Simulation summary

formula; space group; system; theory; remark; result
tungsten silicide; -; step edge parallel to [3-31] between (110) terraces, C11b structure, unreconstructed, one layer high; LDA on rescaled PBEsol geometries; the same calculation in r2SCAN+rVV10 missed its lab check; step formation energy per length (extrapolated to an isolated step from terraces 3.4 to 10.2 Å wide) 135.5 meV/Å
wolfram; Im-3m; [0-11]-oriented step edge, as found on vicinal surfaces inclined toward (100), on the (211) face, unreconstructed, one layer high; r²SCAN+rVV10 on rescaled PBEsol geometries; "this method missed its lab check; run without spin, though a magnetic state lies lower; depends on the convention for the terraces' area, here their perpendicular projection"; step formation energy per length (extrapolated to an isolated step from terraces 4.6 to 15.5 Å wide) 164.8 meV/Å